First-principles data

Calculations on HfO2 [Pbcn] with r²SCAN yield a calculated smallest valence-to-conduction band separation at the same k-point of 5.32 eV. Measurements on HfO2 (phase not stated) find a smallest direct gap of 5.9 eV.
Calculations on CdInGaSnO6 [R3, no. 146] (temperature: 300, bands: hse06, carriers: electrons, doping: 19) with phonons at Γ and the response to a field (r2SCAN) yield an ε_static as supplied to AMSET of 13.9 and an effective polar phonon energy of 65 meV.
Calculations on Rb2CdGeTe4 [Fddd, no. 70] (temperature: 300) with r2SCAN+rVV10 yield a lattice thermal conductivity along [001] at 300 K obtained by solving the BTE with r2SCAN force constants of 0.33 W/(m·K).
Calculations on Zr3C2Cl2 [P6_3mc, no. 186] with r²SCAN yield an enthalpy of formation of -1.54 eV/atom.
Calculations on ZrSnO4 [Pmmm, no. 47] with r²SCAN yield a compression modulus of 209 GPa.
With r2SCAN+D4, we obtain for the (100) surface of AlVTe2O8 [P21/c] a valence band maximum below the vacuum level of 7.45 eV.
With G₀W₀@r2SCAN (with r2SCAN's spin-orbit coupling added), we obtain for Bi2TiO5 [Cmc2_1, no. 36] a calculated minimum direct band gap (G0W0+SOC) of 4.13 eV and a calculated ΔEg (direct minus fundamental, SOC-corrected G0W0) of 0.03 eV.
Calculations on SnBi4As3 [R3m, no. 160] with r²SCAN yield a shear modulus of 14 GPa and a Young's modulus (Y) of 36 GPa.